Calculations on defect chalcopyrite HgGa2Te4 (space group I-4) with HSE yield a calculated bandgap energy of 1.5 eV.

With r²SCAN, we obtain for the (101) surface of BaH(OH) (space group Pnma) a surface formation energy of 0.5 J m-2.

With r2SCAN+U, with HSE06's ε∞, we obtain for monoclinic SrLaFeSnO₆ (space group #7) a largest squared coupling factor of the longitudinal thickness mode of 0.3 %, a maximum longitudinal piezoelectric voltage coefficient of 10.1 mV m/N, a highest thin-film figure of merit for energy harvesting (e31,f²/ε) of 0.5 GPa and a maximum thickness-shear mode (TSM) coupling k² of 0.3 %.

With PBE0, we obtain for tetragonal Ba₂HfO₄ (space group #139) an ε_s of 31.